First-principles data

formula; symmetry; system; theory; remark; result
CuInP2S6-type monolayer CuInP2S6; -; at +1% biaxial strain, uniform polarization reversal at fixed lattice, starting with the dipole pointing up, s is the path length over all atoms; r2SCAN+rVV10; not checked against measurements; "height of the mobile cation above the layer's middle at s = 0.28 Å 1.13 Å; height of the mobile cation above the layer's middle at s = 0.65 Å 0.83 Å; height of the mobile cation above the layer's middle at s = 1.02 Å 0.51 Å; height of the mobile cation above the layer's middle at s = 1.45 Å 0.23 Å; height of the mobile cation above the layer's middle at s = 1.69 Å 0.14 Å; height of the mobile cation above the layer's middle at s = 1.95 Å 0.00 Å"
Nb in place of one Si atom in the top plane of the Si-terminated CoSi2(111) surface; -; Nb relaxes off the site; RPBE on rescaled rev-vdW-DF2 geometries; "the same calculation in rev-vdW-DF2 missed its lab check on pure metals; the thin clean slab is slightly more stable with its upper planes slid"; "ΔE_sub (Nb from Nb(s), Si to Si(s)) 0.57 eV; E_seg (vs. equivalent site 6.1 Å deep, negative when this site is preferred) 0.15 eV"
GaN; -; Mn dopant on a Ga site (MnGa); DD-RSH-CAM; this method missed its lab check; lowest stable charge state q -1 e
amorphous ternary oxide containing indium and gallium in a mole ratio of 2 to 1; -; Ga atom (bonded to 4 O at 1.83 to 1.93 Å), defect-free, quenched sample 2; r2SCAN with semicore states; "such values missed their lab check; a learned potential made the glass; the sign means little, as η is near 1"; C_Q(⁷¹Ga) -17.9 MHz
single Rh adatom at an A-type step on Rh(111) with In in every other edge site; -; -; DFT-PBEsol; the added element's arrangement is assumed; energy change for attachment to the step from the lower terrace, relative to the terrace site -1.276 eV
LuB2C; Pbam; r2SCAN structure, axes c < a < b; r2SCAN + spin-orbit coupling + Boltzmann transport with a constant relaxation time; "the same calculation in r2SCAN missed its lab check on Hall coefficients for a constant mean free path; so anisotropic that a polycrystal's value can lie far from the mean"; "ordinary RH at 295 K (H ∥ a, low-field limit, negative if electron-like) -1.27 ×10⁻¹⁰ m³/C; ordinary Hall effect (OHE) coefficient in a weak b-axis magnetic field at 295 K (negative for electrons) 2.18 ×10⁻¹⁰ m³/C; ordinary Hall coefficient R0 in the low-field limit (T = 295 K, H ∥ c, negative for electrons) 3.64 ×10⁻¹⁰ m³/C; ordinary Hall effect (OHE) coefficient averaged over orientations at 295 K (weak field, negative for electrons) 1.52 ×10⁻¹⁰ m³/C"
Al_Zn defect near the interface between amorphous HfO2 and the amorphous InGaZn4O7 beneath it; -; 6.8 Å into the amorphous InGaZn4O7 from interface 1; HISS; "one site in one model; shallow levels aren't counted"; stable charge state q for any EF in the a-InGaZn4O7 gap 1 e
Cu native-oxide surrogate, Cu2O(100) with 5.6 bridging OH per square nanometer; -; "reaction C4H9S* + H2O → BuSH + OH* at a full inhibitor layer of butanethiol (bound by BuSH + OH* → C4H9S* + H2O; 5.6 per nm²), 1.43 nm² cell"; ωB97M-V//r2SCAN+rVV10; r2SCAN+rVV10 missed its lab check on layers' densities and losses; "ETS − EIS, with the adsorbed state as initial state (IS) 2.46 eV; ETS − E(separated reactants) 2.32 eV; net reaction energy with reactants and products at infinite separation 1.54 eV"
BF3 on the clean rutile TiO2(110) surface; -; coverage 0.87 per nm², intact; rev-vdW-DF2//r2SCAN+rVV10; "not checked against measurements; depends on the slab's thickness; at best metastable, as a reacted form is lower in r2SCAN+rVV10"; binding energy to the surface (negative if bound) -0.80 eV
non-crystalline In–Ga–Zn oxide with [In]:[Ga]:[Zn] = 3:1:2; -; "O atom (bonded to 1 In, 1 Ga and 1 Zn; 3.61 Å from the defect) at interstitial H (charge -1; as H on metal; nearest metals In at 1.7 Å, In at 3.1 Å, In at 3.3 Å, Ga at 3.6 Å and Zn at 3.7 Å)"; HSE06 on r2SCAN geometries; "such values missed their lab check; a learned potential made the glass; usually not the lowest form at this charge"; ¹⁷O quadrupole coupling constant (C_Q) 5.48 MHz
bare C54-TiSi2(001); -; "reaction Hf(NMe2)4 → C8H23HfN4* + H* (by C-H scission; Hf(NMe2)4 = tetrakis(dimethylamido)hafnium) at a full inhibitor layer of butanethiol (bound by BuSH → C4H9S* + H*; 5.1 per nm²), 1.57 nm² cell, gas at 10 Pa"; transition-state theory on optB88-vdW//r2SCAN+rVV10; "not checked against measurements; a higher saddle may lie on the way; an unconfirmed saddle; the slab has a lower form; with estimated vibrations"; "Arrhenius activation energy of the reaction from the adsorbed state at 250 °C 3.26 eV; log10[k(250 °C)/s⁻¹] for the adsorbed precursor state reacting -23.3; log10 of the reaction probability at 250 °C -35.9"
Si(111), with one H on each top Si atom; -; etch step (*Si)3SiCl + HCl(g) → (*Si)2SiCl2 + *SiH (HCl breaking the Si-Si back bond), 1.15 nm² cell; HSE06-D3(BJ)//r2SCAN+rVV10; not checked against measurements; ΔE_ads before reaction (negative if bound) -0.22 eV
amorphous InGaZnO4 (cooled at 3 K/ps); -; "In atom (bonded to 5 O; to 6 O without the defect; 2.70 Å from the defect) at an O vacancy (charge +2; the missing O was bonded to 3 In; nearest metals In at 2.3 Å, In at 2.6 Å, In at 2.7 Å, Ga at 2.8 Å and Ga at 3.1 Å)"; DFT (r2SCAN); "not checked against measurements; a learned potential made the glass; without the cell's charged background, about 0.2 eV higher per unit of positive charge; with the core hole its sign may differ"; "In 1s binding energy shift without final-state effects, relative to the In average in the defect-free film 0.10 eV; In 1s binding energy shift in the initial-state approximation, relative to the same atom without the defect 0.12 eV"
tetragonal (P4mm) PbTiO3(001) sandwiched between RuO2-terminated SrRuO3(001) electrodes under short-circuit conditions; -; 21 cation planes thick, ending in PbO, cubic perovskite SrRuO3 strained to fit the film, abrupt single-domain model; TASK on r2SCAN+rVV10 geometries; "the same calculation in r2SCAN+rVV10 missed its lab check; carriers spilled into the film in r2SCAN+rVV10, so barriers and fields reflect a pinned band edge, not the interface; includes any change in the interface's bonding"; electron barrier with polarization pointing away from the electrode minus that with it pointing toward the electrode 1.60 eV
dissociation of adsorbed SiBrCH3 into SiCH3* and Br* on Si-terminated t-WSi2(112) (tetragonal); -; -; harmonic transition-state theory on optB88-vdW//rev-vdW-DF2; the same calculation in rev-vdW-DF2 missed its lab check on barriers; "log10 of the forward rate constant in s⁻¹ at 200 °C 9.9; log10 of the forward rate constant in s⁻¹ at 300 °C 10.4; log10 of the forward rate constant in s⁻¹ at 400 °C 10.7; lg(k_rev/s⁻¹) at 300 °C, site-normalised, unit coverages 7.8"
α-cristobalite SiO2(101) with 4.9 single silanols per nm²; -; "etch step (*O)3Hf(OH) + HCl(g) → (*O)3HfCl + H2O(g) (HCl replacing OH; Hf in place of the reacting Si atom), 1.63 nm² cell"; r2SCAN+rVV10; "this method missed its lab check on barriers; a higher saddle may lie on the way; the saddle covers only a later part of the step; the saddle covers only part of the step"; energy barrier for the back reaction from the adsorbed product complex 0.11 eV